Calculated properties

Task: estimate the DFT (r2SCAN) result for cubic Ni3Hf in No. 221 (remark: doubtful: the average over energy may be far from the value at the Fermi level itself, and can even change the other way).
Answer: electronic density of states near the Fermi level (within about 0.2 eV) 0.299 states/eV per atom

Task: estimate the mBEEF result for zirconium tin carbide MAX phase.
Answer: electronic density of states near the Fermi level (within about 0.2 eV) 0.387 states/eV per atom

Task: estimate the DFT (LDA) result for tetragonal Ir3Ti2Sr in No. 123.
Answer: electronic density of states near the Fermi level (within about 0.2 eV) 0.608 states/eV per atom

Q: What does LAK give for NbMo in Fd-3m (on the lattice of VMo)?
A: The electronic density of states near the Fermi level (within about 0.2 eV) is 0.552 states/eV per atom and the mean Fermi velocity ⟨v_F⟩ is 8.858 10⁵ m/s.

Task: estimate the DFT (r2SCAN) result for tetragonal AgCo3Ru2 in No. 123 (remark: doubtful).
Answer: electronic density of states near the Fermi level (within about 0.2 eV) 0.980 states/eV per atom

Q: What does DFT-PBEsol give for tetragonal Al2CuTi in No. 99?
A: The electronic density of states near the Fermi level (within about 0.2 eV) is 0.668 states/eV per atom, the mean Fermi velocity ⟨v_F⟩ is 3.757 10⁵ m/s, the Voigt–Reuss–Hill shear modulus is 47.86 GPa, the E_VRH is 126.4 GPa, the elastic constant C11 is 159.9 GPa and the elastic constant C12 is 91.43 GPa.

Task: estimate the DFT (r2SCAN) result for tetragonal PtW2 in No. 140.
Answer: electronic density of states near the Fermi level (within about 0.2 eV) 0.575 states/eV per atom

Task: estimate the DFT (r2SCAN) result for hexagonal CuPtW in No. 187 (lattice fixed to that of NbPtCu).
Answer: electronic density of states near the Fermi level (within about 0.2 eV) 0.394 states/eV per atom, mean Fermi velocity ⟨v_F⟩ 5.806 10⁵ m/s, direction-averaged Drude plasma frequency 5.349 eV, Drude plasma frequency for light polarized in the basal plane 4.153 eV, unscreened plasma frequency along c 7.166 eV and directionally averaged resistivity–mean free path product 11.54 10⁻¹⁶ Ω m²

Task: estimate the DFT-PBEsol result for TiV3Mo2C3 in P3m1.
Answer: electronic density of states near the Fermi level (within about 0.2 eV) 0.605 states/eV per atom

Q: What does DFT-PBEsol give for hexagonal Zr3Sc in No. 187?
A: The electronic density of states near the Fermi level (within about 0.2 eV) is 1.130 states/eV per atom, the mean Fermi velocity ⟨v_F⟩ is 2.289 10⁵ m/s, the Voigt–Reuss–Hill shear modulus is 41.79 GPa, the E_VRH is 108.0 GPa, the elastic constant C11 is 147.7 GPa and the elastic constant C12 is 51.21 GPa.

Task: estimate the DFT-PBEsol result for orthorhombic CaGe in No. 63 (ε_biax = +3% in the (001) plane, all other strains zero).
Answer: electronic density of states near the Fermi level (within about 0.2 eV) 0.467 states/eV per atom, elastic strain energy 15.15 meV per atom and mean biaxial stress (tension positive) 3.126 GPa

Task: estimate the hybrid DFT (HSE06) result for tetragonal AuRu2Y3 in No. 123 (uniaxial strain ∥ [100]: +3%).
Answer: electronic density of states near the Fermi level (within about 0.2 eV) 0.439 states/eV per atom

Q: What does TM give for tetragonal Pt2HfSi2 in No. 139?
A: The electronic density of states near the Fermi level (within about 0.2 eV) is 0.579 states/eV per atom.

Task: estimate the revTPSS result for trigonal ZrScMg in No. 156.
Answer: electronic density of states near the Fermi level (within about 0.2 eV) 1.133 states/eV per atom

Task: estimate the DFT-PBEsol result for LaCuGaAl2 in Imm2.
Answer: electronic density of states near the Fermi level (within about 0.2 eV) 0.275 states/eV per atom, Voigt–Reuss–Hill shear modulus 54.40 GPa, E_VRH 135.2 GPa, direction-averaged Drude plasma frequency 4.307 eV, directionally averaged resistivity–mean free path product 19.87 10⁻¹⁶ Ω m² and VRH Poisson's ratio 0.242

Task: estimate the DFT (r2SCAN) result for hexagonal HfYN in No. 187.
Answer: electronic density of states near the Fermi level (within about 0.2 eV) 0.387 states/eV per atom

Q: What does DFT (LDA) give for NiTeSe in Pmn21 (on the lattice of PdTeSe)?
A: The electronic density of states near the Fermi level (within about 0.2 eV) is 0.585 states/eV per atom.

Q: What does rVV10+SOC give for trigonal V2HfS4Se2 in No. 164?
A: The electronic density of states near the Fermi level (within about 0.2 eV) is 0.404 states/eV per atom, the largest on-site spin moment is 1.146 Bohr magnetons and the maximum absolute site-resolved orbital moment m_orb is 0.014 Bohr magnetons.

Q: What does rSCAN give for CdI2-type hafnium(IV) telluride (at 1.5 gigapascals)?
A: The electronic density of states near the Fermi level (within about 0.2 eV) is 0.204 states/eV per atom and the mean Fermi velocity ⟨v_F⟩ is 4.127 10⁵ m/s.

Q: What does rev-vdW-DF2 give for trigonal SnHfS3Te in No. 156?
A: The electronic density of states near the Fermi level (within about 0.2 eV) is 0.233 states/eV per atom.

Task: estimate the hybrid DFT (HSE06) result for tetragonal CuPd2Fe in No. 123 (uniaxial strain ∥ [001]: -0.75%) (remark: doubtful: the cells may be in different spin or electronic states, so their differences needn't come from the stated change).
Answer: electronic density of states near the Fermi level (within about 0.2 eV) 0.268 states/eV per atom, DOS spin polarization near E_F -28.25 %, largest on-site spin moment 3.674 Bohr magnetons and axial stress under uniaxial loading (tensile positive) 3.231 GPa

Q: What does TM give for tetragonal Hg2NiCo in No. 123 (remark: not the ground state)?
A: The electronic density of states near the Fermi level (within about 0.2 eV) is 0.493 states/eV per atom, the mean Fermi velocity ⟨v_F⟩ is 5.361 10⁵ m/s, the DOS spin polarization near E_F is -5.22 % and the largest on-site spin moment is 1.597 Bohr magnetons.

Task: estimate the DFT (LDA) result for Ta4N3 in I4/mmm (+0.8% uniaxial strain along [001]).
Answer: electronic density of states near the Fermi level (within about 0.2 eV) 0.322 states/eV per atom, elastic strain energy 1.482 meV per atom and axial stress under uniaxial loading (tensile positive) 5.100 GPa

Task: estimate the hybrid DFT (HSE06) result for orthorhombic Sn5Mg in No. 65 (remark: doubtful: it relaxed to a cell whose proportions differ from the given one's by over 8%).
Answer: electronic density of states near the Fermi level (within about 0.2 eV) 0.429 states/eV per atom